a collision-limit estimate on ωB97M(2)//PBE0-D3(BJ) run on gas-phase reaction [InPh3]2 → 2 InPh3 (remark: not checked against measurements) finished: log10 of an upper bound on the high-pressure rate constant in s⁻¹ (200 °C) = 8.4, log10 of an upper bound on the high-pressure rate constant in s⁻¹ (300 °C) = 10.4, log10 of an upper bound on the high-pressure rate constant in s⁻¹ (400 °C) = 11.8
rev-vdW-DF2 run on (1̄11) facet of monoclinic HfO₂ hydroxylated to 2.3 terminal and 2.3 bridging OH sites per nm², band of the umbrella of CH3 bonded to N (2 modes per cell) at the reacting site after the step O-H* + SiMe2(NMe2)2 → O-SiMe2(NMe2)* + HNMe2, computational cell 1.3 nm² in area (remark: not checked against measurements; the product may have lower forms) finished: infrared intensity (per cell, field normal to the surface) = 0.3 km/mol
r2SCAN+rVV10 run on otherwise H-passivated Si(001)-(2×1) surface, band of the symmetric Ge-H stretch of GeH3 bonded to Ge (one mode per cell) at the reacting site after the step GeH4(g) → GeH3* + H* (at the two atoms of one dimer (bare Ge and bare Ge)), computational cell 2.4 nm² in area (remark: the product may have lower forms) finished: mean length of the stretching bonds = 1.530 Å, Cartesian force constant between the bond's two atoms (along the bond) = 15.7 eV/Å²
transition-state theory on r2SCAN+rVV10 run on B- and P-doped silica glass with B:P:Si = 3:2:14 (simulated as Si₂₈B₆P₄O₇₅), reaction Si-O + NH3 → Si-NH2 + H-O of one molecule with one Si-O bond, for one reaction site picked to give a low-energy transition state, where O joining 1 P and 1 Si at 123° is displaced from Si bonded to 4 O, breaking a 1.66 Å bond (remark: not checked against measurements; the glass is a bond-switching model; other bonds change too; may be several orders of magnitude too high; includes a lasting rearrangement of the glass; no tunnelling or back reaction) finished: log10 of the rate per bond in s⁻¹ (in equilibrium with the gas at 1 bar, 25 °C) = 0.2
LAK on r2SCAN geometries run on a-InGaZnO (In:Ga:Zn = 2:3:1), Ga atom (bonded to 4 O at 1.80 to 1.88 Å), defect-free, melt-quenched sample 2 (remark: such values missed their lab check; a learned potential made the glass) finished: quadrupole coupling C_Q of ⁷¹Ga = -15.5 MHz
r2SCAN-D4/SMD//B3LYP-D4 run on rupture of the silicon–carbon bond of the low-k organosilicate model compound SiF₃-CH₃ by the F⁻ anion in an aqueous medium, microsolvated by 3 extra waters, 1 mol/L etchant, associative route (remark: this method missed its lab check) finished: Gibbs energy barrier at 25 °C (largest rise from the reactants or any minimum reached first, even off the path) = 111.0 kJ/mol, log10 of the Eyring rate per bond in s⁻¹ (25 °C, 1 mol/L of etchant) = -6.7
PBE0-D3(BJ) run on gaseous BiCl2(OiPr) finished: dipole moment = 2.65 D, HOMO energy = -8.14 eV, calculated HOMO-LUMO gap = 6.30 eV, zero-point energy = 262.2 kJ/mol, standard entropy at 298 K = 435 J/(mol K), harmonic wavenumber of the strongest infrared band = 983 cm-1
r2SCAN meta-GGA run on a-InGaZnO (In:Ga:Zn = 3:2:1), O atom (bonded to 2 In and 1 Ga; 3.32 Å from the defect) at an O vacancy holding one H (charge +1; as H on metal; the missing O was bonded to 3 In and 1 Ga; nearest metals Ga at 2.1 Å, In at 2.2 Å, In at 2.3 Å, In at 2.6 Å and Zn at 3.6 Å) (remark: not checked against measurements; a learned potential made the glass; without the cell's charged background, about 0.2 eV higher per unit of positive charge; with the core hole its sign may differ) finished: initial-state O 1s binding-energy shift (relative to its element's mean in the defect-free film) = -0.34 eV, initial-state O 1s binding-energy shift (relative to the same atom without the defect) = 0.01 eV
harmonic transition-state theory on r2SCAN+rVV10//rev-vdW-DF2 run on SiCl₃OH_ads → SiCl₂OH_ads + Cl_ads on silicon-terminated tetragonal MoSi₂(112) (remark: the same calculation in rev-vdW-DF2 missed its lab check on barriers) finished: log10 of the forward rate constant in s⁻¹ (200 °C) = 4.4, log10 of the forward rate constant in s⁻¹ (300 °C) = 5.7, log10 of the forward rate constant in s⁻¹ (400 °C) = 6.6, log10 of the backward rate constant in s⁻¹ (300 °C, per site at unit coverages) = -4.9, log10 of the reaction probability per collision from the gas (300 °C) = -6.4
HSE06 hybrid DFT run on alpha-quartz SiO₂, Ir substitutional on Si finished: distance from the Ir atom to its nearest neighbour, O (charge +2) = 1.78 Å, displacement of the Ir atom from the lattice site (charge +2) = 0.07 Å, distance from the Ir atom to its nearest neighbour, O (charge +1) = 1.78 Å, displacement of the Ir atom from the lattice site (charge +1) = 0.21 Å, distance from the Ir atom to its nearest neighbour, O (charge 0) = 1.89 Å, displacement of the Ir atom from the lattice site (charge 0) = 0.01 Å
optB88-vdW//rev-vdW-DF2 run on NCCN adsorbed on Ru(10-15) (remark: the same calculation in rev-vdW-DF2 missed its lab check) finished: formation energy (against NH3(g), CH4(g) and H2(g)) = 3.50 eV
r2SCAN meta-GGA run on amorphous In-Zn-O with In:Zn = 1:2, In atom (bonded to 6 O; 3.31 Å from the defect) at an O vacancy (charge +2; the missing O was bonded to 4 In; nearest metals In at 2.4 Å, In at 2.4 Å, In at 2.5 Å, In at 2.7 Å and Zn at 3.0 Å) (remark: such values missed their lab check, which had only other elements; a learned potential made the glass; the structure isn't a minimum in HSE06) finished: quadrupole coupling C_Q of ¹¹⁵In = 159 MHz, field-gradient asymmetry η = 0.71
DFT (PBEsol) run on a 5-atom Al cluster on Cu(111), unreacted with the surface (remark: the same calculation in r2SCAN+rVV10 missed its lab check; a larger cell may hold a lower, longer shape) finished: energy of the heaped or upright form less the flat-lying form = 0.62 eV
optB88-vdW on rev-vdW-DF2 geometries run on clean Au(111), ordered monolayer of the thiol C18H38S (R-SH → RS* + ½ H2, R = octadecyl), 5.49 molecules/nm², 2 per cell (remark: this kind of calculation missed its lab check; without the metal adatoms that real thiolates bind; such changes were mostly too negative; noisy by about 0.05 eV; without the herringbone reconstruction) finished: change in work function on coating = -1.59 eV
DFT-LDA run on stack of α-In2Se3-type In2S3 (fourfold side down), α-In2Se3-type In2S3 (fourfold side up) and α-In2Se3-type In2S3 (fourfold side down) (bottom to top) in AbBcA BaCcB CaAbC stacking, atomic planes listed from the bottom, A/B/C for anions and a/b/c for cations (remark: not checked against measurements) finished: mean electrostatic potential at layer 2's atoms minus layer 1's (from the bottom) = 22.4 mV, mean electrostatic potential at layer 3's atoms minus layer 2's (from the bottom) = -9.2 mV
ωB97M-V run on gas-phase reaction AlH2(hfac) → Al(hfac) + H2, hfac: hexafluoroacetylacetonate (remark: this method missed its lab check on main-group barriers; the program warned about an electronic state) finished: activation enthalpy at 298 K (one step) = 324.4 kJ/mol, activation entropy at 298 K and 1 bar (one step) = 6 J/(mol K)
transition-state theory on ωB97M(2)//PBE0-D3(BJ) run on gas-phase reaction SnH3(NMe2) → SnH4 + MeN=CH2 (remark: not checked against measurements) finished: log10 of the high-pressure rate constant in s⁻¹ (200 °C) = -16.8, log10 of the high-pressure rate constant in s⁻¹ (300 °C) = -11.5, log10 of the high-pressure rate constant in s⁻¹ (400 °C) = -7.8
RPBE ΔSCF on r2SCAN+rVV10 geometries run on bare Mo(110), surface Mo atom (bonded to 10 Mo, and to S of the adsorbate; level with the adsorbate-free surface's top heavy atom; one of 2 alike) beside the adsorbed product of the step EtSH → SEt* + H* (EtSH dissociates at a bond to H), coverage 0.89 per nm² (remark: its lab check passed, but had no case like this; the product may have lower forms) finished: core-level Mo 3d5/2 binding energy (from the Fermi level, calibrated to one measured line) = 227.70 eV, core-level Mo 3d5/2 binding-energy shift (relative to the substrate's own line) = -0.19 eV
r2SCAN+rVV10 run on one Hf atom on free-standing graphene with a six-atom hole (one ring) whose 6 rim atoms each carry one H (remark: not checked against measurements; a trap on the path costs more to leave) finished: barrier to pass through the sheet from where it lands = 0.71 eV
RPBE run on C₂H₂ adsorbate on a clean TiN(100) substrate, adsorbed as the whole molecule, 0.86 per square nanometre (remark: the same calculation in r2SCAN+rVV10 missed its lab check) finished: adsorption energy (negative if bound) = -0.14 eV
ωB97M-V/C-PCM//B3LYP-D4 run on aqueous acid attack by H₃O⁺ on cluster-modeled InSb (In(OH)₂(H₂O)-SbH₂) with hydrolytic In-Sb bond rupture, 3 additional explicit water molecules, 1 M etchant, hydrolysis (remark: this method missed its lab check; the change with temperature is unreliable; the metal has fewer neighbors than in many solids, so may react far more easily than its film; the metal may hold too few waters; ωB97M-V's barriers on metals are below measured ones) finished: log10 of the Eyring rate per bond in s⁻¹ (80 °C, 1 mol/L of etchant) = -6.0, log10 of the Eyring rate per bond in s⁻¹ (160 °C, 1 mol/L of etchant) = -2.4
r2SCAN+rVV10 run on a single Ru adatom on Ta(110) with Al in a quarter of its top layer (remark: the added element's arrangement is assumed) finished: distance to the nearest Ta atom (at the easiest hop's saddle) = 2.33 Å, height above the clean surface's outermost atom (at the easiest hop's saddle) = 1.62 Å, Bader charge (at the easiest hop's saddle) = -1.34 e, magnitude of its Hirshfeld spin moment (at the easiest hop's saddle) = 0.00 μB
r2SCAN meta-GGA run on tetragonal rutile SnO₂, Si substitutional on Sn finished: unpaired electrons (charge +1) = 1, unpaired electrons (charge 0) = 0.0
optB86b-vdW on r2SCAN geometries run on Ir (space group Fm-3m), Na migration by the vacancy mechanism, on Ir's site, paired with a vacancy of Ir (remark: not checked against measurements) finished: migration barrier (in all three dimensions) = 2.42 eV, top of the highest hop in which the guest moves (above the lowest guest-vacancy pair) = 0.62 eV, solute-vacancy binding energy (positive if they attract) = 0.01 eV
HSE06 on r2SCAN+rVV10 geometries run on wurtzite AlN containing 50 at.% yttrium relative to total cations, fully relaxed, single Al₂₄Y₂₄N₄₈ SQS (remark: this method missed its lab check) finished: calculated band gap (counting any defect levels) = 3.35 eV
RPBE//rev-vdW-DF2 run on the reaction NH2* + O* → NH* + OH* on Si-terminated TaSi2(10-12) (remark: the surface itself rearranges; the barrier may be too low, as DFT didn't follow the whole path) finished: activation barrier from the separately adsorbed reactants = 1.06 eV
DLPNO-CCSD(T)/CBS//B3LYP-D4 plus ωB97M-V/SMD solvation with no outer waters run on aqueous complexation reaction [Pt(H₂O)₄]2+ + C₂H₃N₃ = [Pt(C₂H₃N₃)(H₂O)₃]2+ + H₂O, ligand, in any protonation state: 1,2,4-triazole (remark: the same calculation in ωB97M-V/SMD missed its lab check; the method's mean absolute error on like measurements is 9.5 log units) finished: log10 of the binding constant at 25 °C = 13.2
transition-state theory on rev-vdW-DF2//r2SCAN+rVV10 (no better than guessing on published processes) run on clean Cu(111) compared with amorphous HfO₂ with an OH density of 6.7 nm⁻², initial uptake of MoO2Cl2 after the inhibitor pyridine (100 Pa; a layer with a one-molecule gap in each cell wherever it stays), p_precursor = 10 Pa (remark: this method missed its lab check on sticking probabilities; first steps on ideal surfaces, not a film's selectivity; one patch of a glass that a learned potential made; the limits are for a further step that takes 1 s or no time; this approach missed its lab check on selectivity) finished: lower limit of log10 of the uptake rate on Cu(111) over that on HfO2 (250 °C) = -6.0, lower limit of log10 of the uptake rate on Cu(111) over that on HfO2 (400 °C) = -8.4, lower limit of log10 of the uptake rate on Cu(111) over that on HfO2 (550 °C) = -9.5, upper limit of log10 of the uptake rate on Cu(111) over that on HfO2 (250 °C) = 0.0, upper limit of log10 of the uptake rate on Cu(111) over that on HfO2 (400 °C) = -0.1, upper limit of log10 of the uptake rate on Cu(111) over that on HfO2 (550 °C) = -0.1
r2SCAN meta-GGA run on underdense amorphous InGaZnO₄ of density 5.24 g/cm³, O atom (bonded to 2 In and 2 Zn; to 2 In and 1 Zn without the defect; 3.57 Å from the defect) at an O vacancy (charge +2; the missing O was bonded to 1 In, 1 Ga and 1 Zn; nearest metals Ga at 2.1 Å, In at 2.4 Å, Zn at 2.4 Å, Zn at 2.8 Å and In at 3.2 Å) (remark: such values missed their lab check; a learned potential made the glass) finished: quadrupole coupling C_Q of ¹⁷O = 3.38 MHz, field-gradient asymmetry η = 0.83
r2SCAN meta-GGA run on amorphous In-Zn oxide (In:Zn = 1:3), Zn atom (bonded to 4 O; 3.67 Å from the defect) at interstitial H (charge -1; as H on metal; nearest metals Zn at 1.7 Å, In at 1.9 Å, Zn at 2.6 Å, Zn at 2.8 Å and Zn at 3.2 Å) (remark: not checked against measurements; a learned potential made the glass; usually not the lowest form at this charge; without the cell's charged background, about 0.2 eV higher per unit of positive charge; with the core hole its sign may differ) finished: initial-state Zn 1s binding-energy shift (relative to its element's mean in the defect-free film) = -0.38 eV, initial-state Zn 1s binding-energy shift (relative to the same atom without the defect) = 0.00 eV
rev-vdW-DF2//r2SCAN+rVV10 run on amorphous Al₂O₃ with 7.2 OH per 100 Å² of surface, reaction Mo(C6H6)2 → Mo(C6H6)* + C6H6 at a full inhibitor layer of bis(dimethylamino)dimethylsilane (bound by SiMe2(NMe2)2 + H* → SiC4H12N* + C2H7N; 1.8 per nm²), less one molecule per cell,, 1.11 nm² of surface per supercell (remark: not checked against measurements; from a constrained structure, not a true saddle; one patch of a glass that a learned potential made; the slab has a lower form; the true top may be higher) finished: activation barrier (from the adsorbed state) = 0.99 eV
PBEsol + Landauer transport run on interstitial C at the asymmetric 35.4° grain boundary (1 -4 1)/(-11 -4 5) (Σ27) in fcc Rh, site ranked 1 of 129 from the most stable by a learned potential, 1.09 solute atoms per nm² (remark: the same calculation in r2SCAN missed its lab check on pure metals' clean boundaries) finished: specific resistance added to the clean boundary's = 0.024 fΩ m², specific resistance = 0.480 fΩ m², mean electron reflection probability (incident from the (1 -4 1) grain) = 53.1 %, mean electron reflection probability (incident from the (-11 -4 5) grain) = 52.7 %, Landauer conductance per area = 1.101 ×10¹⁵ S/m²